DFT results

When V2Ni3 (Cmcm) is calculated with MEAM (force field), the lowest optical phonon at the zone centre (negative if imaginary) is 148.6 cm⁻¹.